First-principles data

the Ge2N2O (010) surface (#36) (film 5.8 angstroms in thickness) was studied in DFT-PBE, where its surface energy equals 1.44 J/m^2.
Within revPBE, rock salt titanium(IV) carbide is found to have a density of states N(E) averaged over approximately E_F ± 0.2 eV of 0.147 states/eV per atom.
ordered Cs0.75Rb0.25F (#221) was studied in HSE06@PBE, where its theoretical electronic band gap equals 7.36 eV.
A neutral La-on-Rh antisite defect (LaRh) in LaRh3B2 (#191) (36-atom supercell, elemental reference states) was studied in DFT-PBE, where its formation enthalpy equals 3.32 eV.